DFT results

1. the reaction Ni(tmeda)Cl2* → Ni(CH3N(CH2)CH2CH2N(CH3)CH3)Cl2* + H* on Ni/Si-terminated NiSi(111), tmeda: tetramethylethylenediamine: rev-vdW-DF2 (remark: it probably has a faster way to split) d_TS(C-H), breaking bond 1.63 Å, magnitude of the TS imaginary frequency with the slab atoms held fixed 1008 cm⁻¹, transition-state net Bader charge of the adsorbate -0.86 e, E_ZPE(TS) − E_ZPE(IS) -0.17 eV
2. Dy-substituted, oxygen-deficient TiO2 (α-PbO2 type, 2 Ti replaced and 1 O removed per 12 f.u.), lowest-energy config. found, stress σ = 0, s.g. P1: r2SCAN+rVV10 (remark: not checked against measurements; the α-PbO2-type cell is partly reconstructed; the α-PbO2-type cell's phonons weren't tested) smallest of the lattice parameters a, b and c 4.645 Å, second-longest unit-cell edge 5.031 Å, max(a, b, c) 5.578 Å, V_f.u. 32.54 Å3, greatest distance of any atom from its ideal site 0.72 Å
3. clean Cu(111) surface, reaction Ru(tmm)(CO)3 → Ru(tmm)(CO)2* + CO* (Ru(tmm)(CO)3 = tricarbonyl(trimethylenemethane)ruthenium) at a full inhibitor layer of butylamine (bound by BuNH2 → C4H10N* + ½ H2; 6.1 per nm²), cell footprint 1.48 nm², gas pressure set to 10 Pa: transition-state theory on rev-vdW-DF2//r2SCAN+rVV10 (remark: not checked against measurements; a surface atom is drawn up, over an unknown barrier; from a constrained structure, not a true saddle; the final products' energy is unknown; with estimated vibrations) common logarithm of the net per-site reaction rate in s⁻¹ at 150 °C, competition from other reactions ignored -56.3, common logarithm of the net per-site reaction rate in s⁻¹ at 250 °C, competition from other reactions ignored -45.7, common logarithm of the net per-site reaction rate in s⁻¹ at 350 °C, competition from other reactions ignored -38.4
4. O in place of one Si atom in the top plane of the Ru/Si-terminated CsCl-type RuSi(110) surface, off-site relaxation of O: BEEF-vdW on rescaled rev-vdW-DF2 geometries (remark: the same calculation in rev-vdW-DF2 missed its lab check on pure metals; metastable, as the impurity lies lower away from the site) substitutional formation energy E_f (μ_O from gaseous H2O minus H2, μ_Si from bulk solid Si) 1.98 eV, segregation energy relative to the equivalent site 4.2 Å below the surface (negative if this site is favored) -1.64 eV
5. the aqueous cleavage of the Si-O bond of SiH-O at a corner of the cage Si4O6, whose other corners bear H (a cluster model of hydrogen silsesquioxane) by H3PO4, 3 further explicit waters, etchant at 1 mol/L, associative path: r2SCAN-D4/SMD//B3LYP-D4 (remark: this method missed its lab check; in ωB97M-V/SMD it lies below a neighboring minimum, so is no barrier from that side) Gibbs free energy of the first transition state (Si-O bond formation) relative to the separated reactants at 25 °C 31.0 kJ/mol
6. fluorinated MgO(111), with 13.1 bridging F per nm², Al atom (bonded to 3 Cl, and to F of the surface) of intact adsorbed AlCl3, coverage 1.09 × 10¹⁴ cm⁻²: r2SCAN ΔSCF on r2SCAN+rVV10 geometries (remark: its lab check passed, but had no case like this; its calibration, in a metal, may not carry over) Al 2p3/2 binding energy (referenced to the vacuum level of the adsorbate-free surface, calibrated to one measured line) 80.81 eV
7. NH2/NH-terminated β-Si3N4(0001) with 6.0 NH2 nm⁻² and 6.0 NH nm⁻², B atom (in B2H5; bonded to 3 H and B, and to N of the surface; one of 2 alike) of the adsorbed product of the step N-H* + B2H6 → N-B2H5* + H2, coverage 0.67 × 10¹⁴ cm⁻²: r2SCAN on r2SCAN+rVV10 geometries (remark: the product may have lower forms) B Bader charge (ground state) 1.90 e, final-state partial charge on B from Bader analysis, including the charge of the core hole 0.24 e, increase in the adsorbate's Bader electron population with the core hole (an overestimate of the charge transfer) 0.57
8. loss of one H atom from adsorbed CCHCHCHO to the Mo(321) surface, leaving CCHCCHO* and H*: optB88-vdW//rev-vdW-DF2 (remark: not checked against measurements) ΔE_rxn (species adsorbed separately) -0.48 eV
9. the reaction CHCHCCH2O* → CCHCCH2O* + H* on Ru(10-11): harmonic transition-state theory on r2SCAN+rVV10//rev-vdW-DF2 (remark: the same calculation in rev-vdW-DF2 missed its lab check on barriers) log10 k_fwd (s⁻¹) at 200 °C 7.1, log10 k_fwd (s⁻¹) at 300 °C 8.2, log10 k_fwd (s⁻¹) at 400 °C 9.0, log10 of the reverse rate coefficient in s⁻¹ per surface site at 300 °C, for unit coverages of the reacting species 5.1
10. a-InGaZnO (In:Ga:Zn = 2:1:1), In atom (bonded to 5 O; to 6 O without the defect; 2.39 Å from the defect) at an O vacancy (charge 0; the missing O was bonded to 4 In; nearest metals In at 1.7 Å, In at 1.9 Å, In at 2.4 Å, In at 2.7 Å and In at 3.6 Å): HSE06 on r2SCAN geometries (remark: such values missed their lab check, which had only other elements; a learned potential made the glass; the sign means little, as η is near 1) ¹¹⁵In NQCC (C_Q) 342 MHz
11. wz-Al0.67Sc0.33N with a cation-site La concentration of 16.7%, biaxially strained (-2%) (0001) film, single Al24Sc16La8N48 SQS, coherent polarization reversal through the layered hexagonal phase: r2SCAN+rVV10 transition-state volume per cation 24.34 Å3, c/a ratio at the transition state 1.497, calculated energy gap (at the transition state) 1.83 eV
12. the reaction NH3* → NH2* + H* on Rh(111) precovered with 1.3 acac per nm², 1.57 nm² cell, acac: acetylacetonate: harmonic transition-state theory on optB88-vdW//rev-vdW-DF2 (remark: the same calculation in rev-vdW-DF2 missed its lab check on clean surfaces' barriers) log10 k_fwd (s⁻¹) at 200 °C -0.1, log10 k_fwd (s⁻¹) at 300 °C 2.2, log10 k_fwd (s⁻¹) at 400 °C 3.9, log10 of the reverse rate coefficient in s⁻¹ per surface site at 300 °C, for unit coverages of the reacting species 4.4
13. the aqueous cleavage of the Si-Ge bond of Si(GeH3)(OH)2-GeH3 (a cluster model of SiGe) by HF2⁻, no further explicit waters, etchant at 1 mol/L, associative path: ωB97M-V/C-PCM//B3LYP-D4 (remark: this method missed its lab check; the change with temperature is unreliable; with so few waters the separated reactants lie too high, so the etchant seems too reactive; ωB97M-V's barriers for Ge and SiGe are far above those from measured etch rates) log10 of the reaction rate per bond in 1/s from the Eyring equation at 80 °C with 1 M etchant 7.0
14. Ag substituting for Si at the Σ11 (113)[1-10] symmetric tilt grain boundary in fluorite CoSi2, substituting on the most open Si site, one solute atom per 0.94 nm²: r²SCAN (remark: not checked against measurements) solute binding energy relative to a substitutional site in bulk CoSi2, negative if bound -1.50 eV
15. 4-layer stack of BN in Ab Bc Ca Ac stacking, atomic planes listed from the bottom, A/B/C for anions and a/b/c for cations: optB86b-vdW (remark: not checked against measurements) average electrostatic potential at the atoms of layer 2 relative to those of layer 1 (layers numbered from the bottom) 163.0 mV, average electrostatic potential at the atoms of layer 3 relative to those of layer 2 (layers numbered from the bottom) 144.1 mV, average electrostatic potential at the atoms of layer 4 relative to those of layer 3 (layers numbered from the bottom) -19.1 mV
16. MgAg2Zn (space group Fm-3m): GGA-PBEsol (remark: not checked against measurements) squared free-carrier (Drude) plasma energy 77.7 eV²
17. alpha-alumina (space group R-3c, No. 167), Au_i, spin state with total moment 0 μB for defect charge +1 and 1 μB for defect charge 0, metastable form of the defect at charge 0: HISS (remark: one charge is never the lowest (negative U); it has rearranged away from the named sites) configuration-coordinate difference ΔQ between the q = +1 and q = 0 equilibrium geometries 4.48 amu^½ Å, max. atomic displacement, +1/0 0.46 Å
18. hexagonal Zr5Sn3P (space group P63/mcm, No. 193), r2SCAN-relaxed structure: GGA-PBEsol average carrier speed at the Fermi level 3.51 ×10⁵ m/s
19. outward N diffusion at IrAl(110) (Al/Ir termination), 2.0 nitrogen atoms per square nanometer, reaching the best surface site from the best buried site no deeper than 2.15 Å: r2SCAN+rVV10 + harmonic transition-state theory on rescaled rev-vdW-DF2 geometries and vibrations (remark: not checked against measurements) log₁₀[k(200 °C)/s⁻¹] 11.0, log₁₀[k(300 °C)/s⁻¹] 11.4, log₁₀[k(400 °C)/s⁻¹] 11.6
20. gaseous AlCl3(CO)⁻, doublet, anion of: carbonyltrichloroaluminium: ωB97X-D3(BJ) centre-to-ligand Al–Cl distance 2.153 Å, Al-C internuclear distance 2.024 Å, C-Al-Cl bond angle (min.) 106 degrees, largest C–Al–Cl bond angle 115 degrees, Cl-Al-Cl bond angle (min.) 110 degrees, largest Cl–Al–Cl bond angle 111 degrees
21. reaction GaF(OH)(g) → GaF(g) + OH(g): PBE0-D3(BJ)//ωB97X-D3(BJ) (remark: not checked against measurements) 0 K bond dissociation energy 1.89 eV
22. electron-induced fragmentation of gas-phase HfCl into Cl⁺, a neutral hafnium atom and 2 outgoing electrons: ωB97M-V//ωB97X-D3(BJ) (remark: not checked against measurements; an atom's spin-orbit lowering may be too small) 0 K thermochemical threshold energy 18.06 eV
23. a-InGaZnO (In:Ga:Zn = 5:1:3), Zn atom (neighbours O at 1.92, 1.93 and 1.94 Å; nearest metal Zn at 2.89 Å; 2.0 Å from the defect) at an O vacancy (charge +1; the missing O was bonded to 2 In and 2 Zn; nearest metals Zn at 2.0 Å, Zn at 2.0 Å, In at 2.5 Å, In at 2.7 Å and Zn at 2.8 Å): r²SCAN (remark: a learned potential made the glass; it may ionize in a larger cell; this form is never the stable one in HSE06) integrated s spin density within the atom's PAW sphere 0.019 electrons, α minus β p-electron population in the atom's PAW sphere 0.025 electrons, d-orbital spin population in the atom's PAW sphere 0.015 electrons
24. perovskite (BaTiO3)_8 containing 4 substitutional Ca at Ba positions, 1 SQS, SG Pmm2, stress = 0, pseudocubic a ≤ b ≤ c: PBEsol on r2SCAN+rVV10 geometries (remark: not checked against measurements) average BEC of Ti along a 6.70 e, ⟨Z*_bb⟩ of Ti 6.67 e, average c-axis Born charge of titanium 5.11 e, average BEC of O along a -3.10 e, ⟨Z*_bb⟩ of O -3.10 e, average c-axis Born charge of oxygen -2.63 e